With a mean-field microkinetic model on r2SCAN+rVV10//rev-vdW-DF2 (worse than guessing on published processes), we obtain for thermal ALD of TiSi2 on Si-terminated C49-TiSi2(021) (axes a < c < b) from Ti(N(CH3)2)4, then SiHCl3, then H2 (doses: 10 Pa for 2 s then 100 Pa for 10 s then 100 Pa for 10 s, with 5 s purges) (remark: this model missed its lab check; the model has no sink for the precursor's carbon, so any that stays limits growth; no growth of TiSi2, with solid Si3N4 favoured; that may be false, as this functional puts deposition too far uphill; not yet steady) a net Si growth per cycle (300 °C) of -0.025 atoms/nm² and a net Ti growth per cycle (300 °C) of -0.012 atoms/nm².
Calculations on thermal-mode ALD of WSi2, step 1 W(C6H6)2, step 2 SiH2Cl2, on the Si-terminated tetragonal WSi2(112) growth surface (doses: 10 Pa for 2 s then 100 Pa for 10 s, with 5 s purges) with a mean-field microkinetic model on RPBE//rev-vdW-DF2 (worse than guessing on published processes) (remark: this model missed its lab check; the model has no sink for the precursor's carbon, so any that stays limits growth; some by-products' volatility is assumed; saturation is unsure, as dense layers rebuild the surface; no growth of WSi2; that may be false, as this functional puts deposition too far uphill) yield a net Si growth per cycle (100 °C) of 0.00 atoms/nm², a net W growth per cycle (100 °C) of 0.00 atoms/nm², a net Si growth per cycle (200 °C) of 0.00 atoms/nm² and a net W growth per cycle (200 °C) of 0.00 atoms/nm².
Calculations on thermally driven ALD of TaSi2 on (10-12)-oriented, Si-terminated TaSi2 with the pulse sequence Ta((CH3)3CN)(N(CH3)2)3 → Si2H6 (doses: 10 Pa for 2 s then 100 Pa for 10 s, with 5 s purges) with a mean-field microkinetic model on rev-vdW-DF2 (worse than guessing on published processes) (remark: this model missed its lab check; growth from the precursor alone may be false; the model has no sink for the precursor's carbon, so any that stays limits growth; saturation is unsure, as dense layers rebuild the surface; no growth of TaSi2, with solid Si3N4 favoured; that may be false, as this functional puts deposition too far uphill) yield a net Si growth per cycle (100 °C) of 0.00 atoms/nm², a net Ta growth per cycle (100 °C) of 0.00 atoms/nm², a net Si growth per cycle (300 °C) of 0.00 atoms/nm² and a net Ta growth per cycle (300 °C) of 0.00 atoms/nm².